r2SCAN+rVV10 gives the reaction [C8H18O3P]* + Mo(CO)6 → [C8H18O3P]Mo(CO)5* + CO at a full inhibitor layer of octylphosphonic acid (bound by OctPO3H2 + NH2* → PC8H18O3* + NH3; 4.3 per nm²), less one molecule per cell, on a-Si3N4 with 4.3 NH2/nm² and 4.3 NH/nm² (1.16 nm² cell) (remark: one patch of a glass that a learned potential made; the reference layer relaxed to a lower form; the slab has a lower form) a q_B(reacting O, TS) from Bader charge analysis of -1.49 e, a q_B(reacting Mo, TS) from Bader charge analysis of 1.43 e and a q_B(reacting C, TS) from Bader charge analysis of 1.12 e.
transition-state theory on optB88-vdW//r2SCAN+rVV10 gives the reaction [C4H9O3P]H* + Ru(EtCp)2 → [C4H9O3P]Ru(EtCp)* + EtCpH (Ru(EtCp)2 = bis(ethylcyclopentadienyl)ruthenium) at a full inhibitor layer of butylphosphonic acid (bound by BuPO3H2 → PC4H10O3* + ½ H2; 5.4 per nm²), less one molecule per cell, on bare Co(0001) (1.47 nm² cell, gas at 10 Pa) (remark: not checked against measurements; from a constrained structure, not a true saddle; with estimated vibrations) a log10 of the rate constant from the adsorbed state in s⁻¹ at 250 °C of -26.1.
transition-state theory on optB88-vdW//r2SCAN+rVV10 (no better than guessing on published processes) gives the initial uptake of TiBr4 with no inhibitor on bare TiN(100) versus amorphous SiO2 with 4.1 OH per nm² (precursor at 10 Pa) (remark: r2SCAN+rVV10 missed its lab check on sticking probabilities; first steps on ideal surfaces, not a film's selectivity; one patch of a glass that a learned potential made; the reference surface relaxed to a lower form; the slab has a lower form; this approach missed its lab check on selectivity; uptake on SiO2 is rough; uptake on TiN(100) may be too high) a log₁₀(r(TiN(100))/r(SiO2)), T = 250 °C of 2.7, a log₁₀(r(TiN(100))/r(SiO2)), T = 400 °C of 3.1 and a log₁₀(r(TiN(100))/r(SiO2)), T = 550 °C of 3.4.
transition-state theory on r2SCAN+rVV10 predicts that the reaction Ru(EtCp)2 → Ru(EtCp)* + EtCp* (Ru(EtCp)2 = bis(ethylcyclopentadienyl)ruthenium) at a full inhibitor layer of octylphosphonic acid (bound by OctPO3H2 → PC8H18O3* + ½ H2; 5.4 per nm²) on bare Cu(111) slab (1.48 nm² cell, gas at 10 Pa) (remark: not checked against measurements; a surface atom is drawn up, over an unknown barrier; from a constrained structure, not a true saddle; the inhibitors move aside, over an unknown barrier; with estimated vibrations) has a log10(ν / s⁻¹) of the reaction out of the adsorbed state at 250 °C of 13.9 and a log10 of the rate constant from the adsorbed state in s⁻¹ at 250 °C of -70.7.
rev-vdW-DF2//r2SCAN+rVV10 gives the reaction C11H26NSi* → C8H17* + C3H9NSi* at a full inhibitor layer of (dimethylamino)dimethyl(octyl)silane (bound by SiMe2(nOct)(NMe2) → SiC11H26N* + CH3*; 1.3 per nm²) on bare W(110) slab (1.48 nm² cell) (remark: r2SCAN+rVV10 missed its lab check on layers' densities and losses; the products may lie far above their lowest places) an energy of reaction to the adsorbed products of -0.09 eV.
transition-state theory on r2SCAN+rVV10 predicts that the reaction O-H* + HfCl4 → O-HfCl3* + HCl at a full inhibitor layer of butylamine (bound by BuNH2 + OH* → C4H10N* + H2O; 4.2 per nm²) on OH-terminated amorphous HfO2 (6.7 OH nm⁻²) (1.19 nm² cell, gas at 10 Pa) (remark: not checked against measurements; from a constrained structure, not a true saddle; one patch of a glass that a learned potential made; the top may be a constrained point on the way into the layer; with estimated vibrations) has a log10 of the net rate per site in s⁻¹ at 150 °C, ignoring competing reactions of 2.4, a log10 of the net rate per site in s⁻¹ at 250 °C, ignoring competing reactions of 1.8 and a log10 of the net rate per site in s⁻¹ at 350 °C, ignoring competing reactions of 1.4.
r2SCAN+rVV10 predicts that the reaction Ru(acac)3 → C15H20O6Ru* + H* (by C-H scission; Ru(acac)3 = tris(acetylacetonato)ruthenium) at a full inhibitor layer of bis(dimethylamino)dimethylsilane (bound by SiMe2(NMe2)2 → SiC6H17N2* + ½ H2; 1.9 per nm²), less one molecule per cell, on bare Ru(0001) slab (1.57 nm² cell) (remark: not checked against measurements; the top may be a constrained point on the way into the layer) has an E_TS − E(separated reactants) of -0.54 eV and an inhibitor-induced shift in transition-state energy (inhibited minus uninhibited surface, each at its best site) of 3.08 eV.
transition-state theory on rev-vdW-DF2//r2SCAN+rVV10 gives the reaction [C6H5N]H* + ZnEt2 → [C6H5N]ZnEt* + C2H6 (ZnEt2 = diethylzinc) at a full inhibitor layer of aniline (bound by aniline → C6H6N* + ½ H2; 4.5 per nm²), less one molecule per cell, on bare TiN(100) (1.78 nm² cell, gas at 10 Pa) (remark: not checked against measurements; its electronic state is in doubt; with estimated vibrations) an activation energy of the reaction from the adsorbed state, from the local Arrhenius slope at 250 °C of 1.66 eV, a log10 of the rate constant from the adsorbed state in s⁻¹ at 250 °C of -2.7, a lg(k_rev/s⁻¹), T = 250 °C of -10.1, a −k_B d ln k_des/d(1/T) of the gaseous product at 250 °C of 0.19 eV and a log10(k_des/s⁻¹) of the gaseous product at 250 °C of 11.5.
transition-state theory on HSE06-D3(BJ)//r2SCAN+rVV10 predicts that tricarbonyl(trimethylenemethane)ruthenium adsorbed on a full inhibitor layer of (dimethylamino)dimethyl(3,3,3-trifluoropropyl)silane (bound by SiMe2(C2H4CF3)(NMe2) + H* → SiC5H10F3* + C2H7N; 2.1 per nm²), less one molecule per cell, on OH-terminated amorphous SiO2 (4.1 OH nm⁻²) (1.45 nm² cell, gas at 10 Pa) (remark: not checked against measurements; one patch of a glass that a learned potential made; the slab has a lower form; with estimated vibrations) has a base-10 logarithm of the equilibrium fractional coverage of the intact adsorbate at 250 °C, without reactions of -7.3.
optB88-vdW//r2SCAN+rVV10 gives the reaction Ge-H* + PH2(tBu) → Ge-PH(tBu)* + H2 (PH2(tBu) = (tert-butyl)phosphine) on germanium (100) surface, 2×1 dimer reconstruction, with one hydrogen atom on each dimer atom (1.28 nm² cell) (remark: not checked against measurements) a reaction energy before product desorption, relative to the separated reactants of -0.69 eV, a ΔE_r for non-interacting reactants going to non-interacting products of -0.62 eV and a desorption energy E_des of the gas-phase product of 0.06 eV.
transition-state theory on r2SCAN+rVV10 predicts that the reaction HfCp(OMe)3 → Hf(C5H5)(OMe)2* + OMe* (HfCp(OMe)3 = (cyclopentadienyl)trimethoxohafnium) on bare cubic TaN(100), distorted (1.54 nm² cell, gas at 10 Pa) (remark: this method missed its lab check on sticking probabilities; a structure isn't fully relaxed; the ideal slab's distortion is peculiar to this cell; with estimated vibrations) has a log10(ν / s⁻¹) of the reaction out of the adsorbed state at 250 °C of 12.6 and a log10 of the rate constant from the adsorbed state in s⁻¹ at 250 °C of -5.2.
transition-state theory on optB88-vdW//r2SCAN+rVV10 predicts that MoCl5 adsorbed on a full inhibitor layer of butyltrihydroxysilane (bound by Si(nBu)(OH)3 → SiC4H11O3* + ½ H2; 5.2 per nm²) on bare Mo(110) slab (1.54 nm² cell) (remark: not checked against measurements; each molecule is taken to wait as the bound ion; the adsorbed precursor is ionized, so this holds only at about one per cell; the reference layer relaxed to a lower form; with estimated vibrations) has a k_B T² d ln k_des/dT for molecular desorption at 400 °C of 1.50 eV, a decadic logarithm of the molecular desorption rate constant in s⁻¹ at 250 °C of 2.4, a decadic logarithm of the molecular desorption rate constant in s⁻¹ at 400 °C of 5.6 and a decadic logarithm of the molecular desorption rate constant in s⁻¹ at 550 °C of 7.6.
transition-state theory on r2SCAN+rVV10 predicts that H2 adsorbed on amorphous WO3 with 4.1 OH per nm² (a model of tungsten's native oxide), carrying the product of O-H* + Ru(C6H6)(chd) → O-Ru(C6H6)(chd·H)* (1.46 nm² cell, gas at 10 Pa) (remark: not checked against measurements; one patch of a glass that a learned potential made) has a base-10 logarithm of the equilibrium fractional coverage of the intact adsorbate at 250 °C, without reactions of -7.0.
transition-state theory on rev-vdW-DF2//r2SCAN+rVV10 gives the reaction MoOCl4* + H2 → MoHOCl3* + HCl on amorphous MoO3 with 4.1 OH per nm² (a model of molybdenum's native oxide), carrying the product of O-H* + MoCl5 → O-MoCl4* + HCl (with that O pulled off the surface) (1.46 nm² cell, gas at 10 Pa) (remark: not checked against measurements; an approximate top, which may be no true saddle; one patch of a glass that a learned potential made; the precursor's own reaction is doubtful; with estimated vibrations) a log10 of the probability of reaction per gas-surface collision at 250 °C of -14.8.
transition-state theory on r2SCAN+rVV10 predicts that the reaction Hf(NMe2)4 → Hf(NMe2)3* + NMe2* (Hf(NMe2)4 = tetrakis(dimethylamido)hafnium) at a full inhibitor layer of pyridine (bound by pyridine → C5H4N* + ½ H2; 4.2 per nm²) on bare Pt(111) slab (1.67 nm² cell, gas at 10 Pa) (remark: not checked against measurements; from a constrained structure, not a true saddle; with estimated vibrations) has a log10(ν / s⁻¹) of the reaction out of the adsorbed state at 250 °C of 7.9 and a log10 of the rate constant from the adsorbed state in s⁻¹ at 250 °C of -23.1.
transition-state theory on optB88-vdW//r2SCAN+rVV10 gives the reaction Mo(C6H6)* + H2 → Mo(H2)* + C6H6 (with the co-reactant's H-H bond parted) on amorphous TiO2 with 4.1 OH per nm², carrying the product of Mo(C6H6)2 → Mo(C6H6)* + C6H6 (1.46 nm² cell, gas at 10 Pa) (remark: not checked against measurements; a lower path may exist; a spin crossing wasn't calculated; one patch of a glass that a learned potential made; the adsorbed product is no minimum; the precursor's own reaction is doubtful) a log10 of the net rate per site in s⁻¹ at 150 °C, ignoring competing reactions of -7.3, a log10 of the net rate per site in s⁻¹ at 250 °C, ignoring competing reactions of -4.4, a log10 of the net rate per site in s⁻¹ at 350 °C, ignoring competing reactions of -2.6 and a log10 of the net rate per site in s⁻¹ at 450 °C, ignoring competing reactions of -1.5.
transition-state theory on r2SCAN+rVV10 predicts that tricarbonyl(trimethylenemethane)ruthenium adsorbed on a full inhibitor layer of butanethiol (bound by BuSH + OH* → C4H9S* + H2O; 5.7 per nm²), less one molecule per cell, on model of the native oxide film on cobalt, wurtzite CoO(0001) with bridging OH at a surface density of 5.7 nm⁻² (1.40 nm² cell, gas at 10 Pa) (remark: not checked against measurements; with estimated vibrations) has a base-10 logarithm of the equilibrium fractional coverage of the intact adsorbate at 250 °C, without reactions of -9.6.
r2SCAN+rVV10 predicts that the reaction O-H* + MoF6 → O-MoF5* + HF on Si0.5Ge0.5(100) with OH on each dimer's Si and H on its Ge, on alternate sides of the row (1.22 nm² cell) (remark: one random arrangement of the alloy) has a d_TS(H–F) of the bond formed in the reaction of 1.14 Å, a d_TS(Mo–O) of the bond formed in the reaction of 2.13 Å, a d_TS(O–H) of the bond cleaved in the reaction of 1.19 Å, a d_TS(Mo–F) of the bond cleaved in the reaction of 2.14 Å, a lower bound on the magnitude of the imaginary vibrational frequency at the transition state of 415 1/cm and a ZPE contribution to the energy of the transition state measured from the separated reactants of -0.06 eV.
transition-state theory on HSE06-D3(BJ)//r2SCAN+rVV10 predicts that the reaction N-H* + MoOCl4 → N-MoOCl3* + HCl on NH2/H-terminated Si(100)-(2×1) (one of each per dimer, all NH2 on the same side of the dimer row) (1.18 nm² cell, gas at 10 Pa) (remark: r2SCAN+rVV10 missed its lab check on sticking probabilities; the adsorbed by-product has given its proton to another atom; the path was followed in a higher electronic state) has a lg(k_rev/s⁻¹), T = 250 °C of 3.2.
optB88-vdW//r2SCAN+rVV10 gives the reaction O-[C3H9Si]* + Hf(NMe2)4 → O-Hf(NMe2)3* + [C3H9Si]NMe2 (Hf(NMe2)4 = tetrakis(dimethylamido)hafnium) at a full inhibitor layer of (dimethylamino)trimethylsilane (bound by SiMe3(NMe2) + H* → SiC3H9* + C2H7N; 2.5 per nm²) on amorphous Si2N2O with 1.7 NH2, 3.4 OH and 3.4 NH per nm² (1.18 nm² cell) (remark: not checked against measurements; its edge-sharing tetrahedra may be unusually reactive; one patch of a glass that a learned potential made; the slab has a lower form) a reaction energy before product desorption, relative to the separated reactants of 1.21 eV and a ΔE_r for non-interacting reactants going to non-interacting products of -0.31 eV.
transition-state theory on rev-vdW-DF2//r2SCAN+rVV10 gives the reaction O-H* + Ru(EtCp)2 → O-Ru(EtCp)* + EtCpH (Ru(EtCp)2 = bis(ethylcyclopentadienyl)ruthenium) at a full inhibitor layer of bis(dimethylamino)dimethylsilane (bound by SiMe2(NMe2)2 + H* → SiC4H12N* + C2H7N; 1.9 per nm²) on model Ru native oxide: disordered RuO2 overlayer on Ru(0001), 3.8 OH per nm² (1.57 nm² cell, gas at 10 Pa) (remark: not checked against measurements; a spectator ligand has slipped on or left its metal; its electronic state is in doubt; one patch of a glass that a learned potential made; with estimated vibrations) a log10 of the net rate per site in s⁻¹ at 150 °C, ignoring competing reactions of -27.5, a log10 of the net rate per site in s⁻¹ at 250 °C, ignoring competing reactions of -22.5 and a log10 of the net rate per site in s⁻¹ at 350 °C, ignoring competing reactions of -19.1.
transition-state theory on rev-vdW-DF2//r2SCAN+rVV10 gives the reaction Si-H* + Mo(PhEt)2 → Si-Mo(PhEt)(PhEt·H)* (Mo(PhEt)2 = bis(ethylbenzene)molybdenum) on 4H-SiC(0001), with one H on each top Si atom (0.98 nm² cell, gas at 10 Pa) (remark: this method missed its lab check on sticking probabilities; a higher saddle may lie on the way; a lower path may exist; a structure isn't fully relaxed; crowded by its periodic images; on the hexagonally stacked one of this polytype's two terraces; other bonds change too; the product can fall back, so it assumes a further step that takes 1 s; with estimated vibrations) a log10 of the net rate per site in s⁻¹ at 150 °C, ignoring competing reactions of -41.5, a log10 of the net rate per site in s⁻¹ at 250 °C, ignoring competing reactions of -36.2, a log10 of the net rate per site in s⁻¹ at 350 °C, ignoring competing reactions of -32.6 and a log10 of the net rate per site in s⁻¹ at 450 °C, ignoring competing reactions of -30.0.